Compound	Symmetry	Method	Result
Ga3 In1 S2 Se4	P1	SevenNet-0+D3(BJ) (machine-learned potential)	transverse speed of sound in a polycrystal 1.847 km/s; elastic Debye temperature 212.0 K
La1 Pd1 Rh1 Ti2	I4mm	HSE06	density of states within about 0.2 eV of the Fermi level 0.677 states/eV per atom; shear modulus (Hill average) 34.27 GPa; Young's modulus (Hill average) 93.27 GPa; elastic constant C11 184.4 GPa; elastic constant C12 83.44 GPa; elastic constant C13 84.57 GPa